Compound  Symmetry  System  Method  Formation energy [eV per atom]  expt.
YNb2CN2  #164  -  GGA-PBE  -1.11  -
YTiO3I  #12  -  r²SCAN  -3.17  -
K2InO  #164  -  optB86b-vdW  -0.91  -
Na4BaO3  #187  -  GGA-PBEsol  -1.49  -
Li6SnGe2O9  #36  -  r²SCAN  -2.05  -
Ra2CaF6  #147  -  r2SCAN+rVV10  -4.15  -
BaOs2AsP  #123  -  r²SCAN  -0.64  -
Gd2BiO4Cl  #99  -  BEEF-vdW  -2.69  -
BaLaBi  #139  -  GGA-PBE  -0.78  -
LuO(OH)  #31  -  r²SCAN  -2.81  -
RaAuSb  P63/mmc  -  r2SCAN+rVV10  -0.97  -
SrBe2H6  I4/mmm  -  r²SCAN  -0.30  -
Lu2AcCu3Si3  #187  -  r²SCAN  -0.66  -
Ti2Nb3Ge3  #143  -  LDA  -0.60  -
La2Ni3  Cmce  -  r²SCAN  -0.27  -
Li4Ca3Si2N6  #12  -  r²SCAN  -1.15  -
orthorhombic GeS  Pnma  -  vdW-DF3-opt2  -0.34  formation enthalpy = -69 kJ/mol (orthorhombic)
Zr3Mo2Ga4  P63/mcm  -  r²SCAN  -0.50  -
LuAgTe2  #156  -  r2SCAN+rVV10  -0.97  -
B1 NaH  -  -  r²SCAN  -0.29  formation enthalpy = -56.31 kJ/mol, or -0.2918 eV/atom (rock salt)
Hf3B6H  R3  no spin  r²SCAN  -0.79  -
Y2MgTe4  #227  -  r²SCAN  -1.51  -
LaBi2  #63  spin polarisation off  r²SCAN  -0.85  -
BiCl3  Cmcm  -  r2SCAN+rVV10  -1.23  BiCl3 (phase not stated): formation enthalpy = -379.1 kJ/mol, or -0.9823 eV/atom (298 K)
V3PN  #63  -  r²SCAN  -1.05  -
LiSbO3  #148  -  r²SCAN  -1.82  -
K3ScBr6  #146  -  r2SCAN+rVV10  -1.97  -
RbTh3As4  R-3m  -  GGA-PBE  -1.16  -
NpTe  #221  -  r2SCAN+rVV10  -1.22  -
ZrSb  Cmcm  -  r²SCAN  -0.81  -
Ba2ThC6  #12  -  r2SCAN+rVV10  -0.12  -
Dy2NiCu2Ge5  #99  -  r²SCAN  -0.47  -